DFT results

1. wurtzite GaN (P63mc), Sc on Ga's site next to a vacancy of N, charge +2, spin 1/2, about Cs symmetry, nucleus: Ga with 3 N at 1.88 to 1.89 Å, 3.35 Å from the atom with the most spin: DD-PBE0 on HSE06 geometries (remark: the isotropic part lacks core polarization) ⁶⁹Ga isotropic hyperfine coupling -37.1 MHz, dipolar hyperfine coupling T(⁶⁹Ga) (A∥ = A_iso + 2T) 18.8 MHz